Calculated properties

Q: What does DFT-HSE06 give for a Te_S center (site 1 of 2) in Sc4SiS3 (I4/mmm) (1 out of 12)?
A: The DOS within ~0.4 eV of EF is 0.304 states/eV per atom.

Task: estimate the AM05 result for Cd substituting for Ag in La2AgBi (P4/mmm) (1 in 8).
Answer: DOS within ~0.4 eV of EF 0.906 states/eV per atom

Task: estimate the HSEsol result for In substituting for Zn in HfTiZn2 (Fm-3m) (1 in 16).
Answer: DOS within ~0.4 eV of EF 0.378 states/eV per atom

Task: estimate the DFT-HSE06 result for MgAu2Ga (P63/mmc).
Answer: DOS within ~0.4 eV of EF 0.185 states/eV per atom

Q: What does DFT-HSE06 give for Rh substituting for Ir in CaIrO3 (P6322) (1 in 6)?
A: The DOS within ~0.4 eV of EF is 0.293 states/eV per atom.

Q: What does DFT-PBEsol give for Ti2InN (R3m)?
A: The DOS within ~0.4 eV of EF is 0.524 states/eV per atom.

Task: estimate the DFT-r2SCAN result for Mn substituting for Al in γ′-Ni3Al (Pm-3m) (1 in 8).
Answer: DOS within ~0.4 eV of EF 0.619 states/eV per atom, spin polarization near the Fermi level -44.07 %, total spin moment ms of the cell 12.41 μ_B and maximum local spin moment 3.690 μ_B

Task: estimate the DFT-HSE06 result for Zr5Ni2 (P-1).
Answer: DOS within ~0.4 eV of EF 0.760 states/eV per atom

Q: What does SCAN+rVV10 give for a W_Ta center (3-fold site) in Ta4AlC3 MAX phase (3.12% W doping)?
A: The DOS within ~0.4 eV of EF is 0.317 states/eV per atom.

Task: estimate the rMS-RPBEl result for Ti2Rh2ZnCu (C2/m).
Answer: DOS within ~0.4 eV of EF 0.631 states/eV per atom

Q: What does DFT-r2SCAN give for Y4BiTe3 (Cmmm)?
A: The DOS within ~0.4 eV of EF is 0.488 states/eV per atom.

Task: estimate the HSE12s result for Sr2IrPt3Ge4 (P-4m2).
Answer: DOS within ~0.4 eV of EF 0.341 states/eV per atom

Q: What does DFT-r2SCAN give for a Cu_Co center (site 2 of 2) in Co3Pd (I4/mmm) (16.7% Cu doping)?
A: The DOS within ~0.4 eV of EF is 0.737 states/eV per atom, the spin polarization near the Fermi level is -67.82 %, the total spin moment ms of the cell is 10.34 μ_B and the maximum local spin moment is 2.128 μ_B.

Q: What does DFT-PBEsol give for a neutral Co vacancy in TlCoCl3 (P63/mmc) (30-atom cell)?
A: The DOS within ~0.4 eV of EF is 0.408 states/eV per atom, the spin polarization near the Fermi level is -61.61 %, the total spin moment ms of the cell is 9 μ_B and the maximum local spin moment is 2.425 μ_B.

Q: What does DFT-PBEsol give for a Zn_Ni center in Zr3Ni (Cmcm) (1 out of 6)?
A: The DOS within ~0.4 eV of EF is 1.095 states/eV per atom.

Q: What does DFT-HSE06 give for La2ScZn3Ga4 (C222)?
A: The DOS within ~0.4 eV of EF is 0.299 states/eV per atom.

Task: estimate the MS-PBEl result for gamma-CuTi-type TiAg.
Answer: DOS within ~0.4 eV of EF 0.525 states/eV per atom

Q: What does DFT-r2SCAN give for a V_Li^0 center in LiTi3O6 (R3) (40 atoms per supercell)?
A: The DOS within ~0.4 eV of EF is 0.336 states/eV per atom, the spin polarization near the Fermi level is 39.99 %, the total spin moment ms of the cell is 2.999 μ_B and the maximum local spin moment is 0.289 μ_B.

Q: What does r²SCAN+SOC give for BaPdSn (P213)?
A: The DOS within ~0.4 eV of EF is 0.349 states/eV per atom.

Q: What does DFT-PBEsol give for a V_Co^0 center in SrCoRuGe2 (I-4m2) (25 atoms per supercell)?
A: The DOS within ~0.4 eV of EF is 0.574 states/eV per atom.

Task: estimate the DFT (LDA) result for a Mn_Co center (site 5 of 7) in Co7Ni2Cu (P3m1) (14.3% Mn doping).
Answer: DOS within ~0.4 eV of EF 1.247 states/eV per atom, spin polarization near the Fermi level -20.19 %, total spin moment ms of the cell 8.507 μ_B and maximum local spin moment 1.474 μ_B

Task: estimate the DFT-PBEsol result for Cd substituting for Au in Ca4AuAg2In (R-3m) (1 in 4).
Answer: DOS within ~0.4 eV of EF 0.606 states/eV per atom

Q: What does DFT-r2SCAN give for an Ag_Ru center in Ru3Pt (P63/mmc) (1 out of 18)?
A: The DOS within ~0.4 eV of EF is 1.071 states/eV per atom.

Task: estimate the DFT (LDA) result for a Sb_Bi center in Y2Ge2Bi (P4/mbm) (1 out of 6).
Answer: DOS within ~0.4 eV of EF 0.583 states/eV per atom